Computed values

| formula | symmetry | system | method | remark | result |
|---|---|---|---|---|---|
| 4H-SiC | P63mc | F on C's site next to a vacancy of Si, 4H polytype, charge 0, spin 1/2, on the hexagonal site of C and the quasi-cubic site of Si, about C1 symmetry, nucleus: Si with 4 C at 1.83 to 1.90 Å, 1.83 Å from the atom with the most spin, the 2nd highest in isotropic coupling's size of 3 such | r2SCAN on HSE06 geometries | - | net spin on the atom (in its Voronoi cell) 0.001 electrons |
| Si | - | carbon–nitrogen complex (C_Si–N_Si), charge 0, spin 1/2, about C3v symmetry, nucleus: Si with 4 Si at 2.35 to 2.36 Å, 6.14 Å from the atom with the most spin, mean of 3 alike | DD-PBE0 on HSE06 geometries | sensitive to the k-mesh | net spin on the atom (in its Voronoi cell) 0.009 electrons |
| alpha-quartz SiO2 | P3221, no. 154 | hafnium–vacancy complex (Hf_Si–Va_O), charge -1, spin 1/2, about C1 symmetry, nucleus: Si with 4 O at 1.58 to 1.63 Å, 3.23 Å from the atom with the most spin | DD-PBE0 on HSE06 geometries | a lower, rearranged state exists | net spin on the atom (in its Voronoi cell) 0.009 electrons |
| hafnon (HfSiO4) | - | vacant oxygen site, charge +1, spin 1/2, about Cs symmetry, nucleus: Hf with 8 O at 2.09 to 2.27 Å, 3.65 Å from the atom with the most spin | PBEsol on HSE06 geometries | this charge is never the stable one | net spin on the atom (in its Voronoi cell) 0.011 electrons |
| InGaZnO4 | P2/m | Mn on Ga's site, Ga and Zn ordered in rows, charge +2, spin 1, about Cs symmetry, nucleus: Mn with 5 O at 1.67 to 2.09 Å, part of the defect and with the most spin | DD-PBE0 on HSE06 geometries | - | net spin on the atom (in its Voronoi cell) 2.037 electrons |
| β-Si3N4 | P63/m, no. 176 | phosphorus–vacancy complex (P_Si–Va_N), charge +1, spin 1/2, on the N site with 3 Si at a mean 1.74 Å, about C1 symmetry, nucleus: Si with 3 N at 1.73 to 1.75 Å, 2.96 Å from the atom with the most spin | DFT-HSE06 | this charge is never the stable one | net spin on the atom (in its Voronoi cell) 0.194 electrons; net s spin on the atom (in its PAW sphere) 0.027 electrons; net p spin on the atom (in its PAW sphere) 0.052 electrons; net d spin on the atom (in its PAW sphere) 0.011 electrons |
| zincblende SiGe | F-43m, no. 216 | phosphorus–hydrogen complex (P_Si–H_i), an ordered alloy, charge +1, spin 1/2, about C3v symmetry, nucleus: H with 1 P at 1.50 Å and 1 Ge at 1.85 Å, part of the defect, 1.85 Å from the atom with the most spin | DFT-HSE06 | this charge is never the stable one | net spin on the atom (in its Voronoi cell) 0.139 electrons; net s spin on the atom (in its PAW sphere) -0.012 electrons; net p spin on the atom (in its PAW sphere) 0.011 electrons |
| rutile SnO2 | - | substitutional nitrogen on the oxygen site, charge +3, spin 1, about C1 symmetry, nucleus: Sn with 5 O at 1.97 to 2.07 Å, 2.56 Å from the atom with the most spin | r2SCAN on HSE06 geometries | this charge is never the stable one | net spin on the atom (in its Voronoi cell) 0.008 electrons |
| m-HfO2 | - | copper at an interstitial site, charge +2, spin 1/2, about Ci symmetry, nucleus: Hf with 7 O at 2.02 to 2.29 Å, 3.29 Å from the atom with the most spin, mean of 2 alike | DFT-HSE06 | - | net spin on the atom (in its Voronoi cell) 0.001 electrons |
| sinoite (Si2N2O) | - | substitutional titanium on the silicon site, charge -2, spin 1, about C1 symmetry, nucleus: Si with 1 O at 1.64 Å and 3 N at 1.64 to 1.75 Å, 3.31 Å from the atom with the most spin | r2SCAN on HSE06 geometries | this charge is never the stable one; the ground state is unsure | net spin on the atom (in its Voronoi cell) 0.017 electrons |
| alpha-Al2O3 | R-3c, no. 167 | substitutional carbon on the aluminum site, charge 0, spin 1/2, about C3 symmetry, nucleus: Al with 6 O at 1.76 to 2.19 Å, 2.95 Å from the atom with the most spin, mean of 3 alike | DFT-HSE06 | - | net spin on the atom (in its Voronoi cell) 0.003 electrons; net s spin on the atom (in its PAW sphere) 0.001 electrons; net p spin on the atom (in its PAW sphere) 0.001 electrons |
| rutile TiO2 | P42/mnm, no. 136 | substitutional iron on the titanium site, charge +2, spin 2, about Cs symmetry, nucleus: Fe with 6 O at 1.76 to 1.91 Å, part of the defect and with the most spin | DFT-HSE06 | - | net spin on the atom (in its Voronoi cell) 2.540 electrons; net s spin on the atom (in its PAW sphere) 0.008 electrons; net p spin on the atom (in its PAW sphere) 0.015 electrons; net d spin on the atom (in its PAW sphere) 2.492 electrons |
| baddeleyite (ZrO2) | - | zirconium interstitial, charge +3, spin 1/2, about C1 symmetry, nucleus: Zr with 7 O at 2.01 to 2.26 Å, 2.96 Å from the atom with the most spin | PBEsol on HSE06 geometries | - | net spin on the atom (in its Voronoi cell) 0.037 electrons |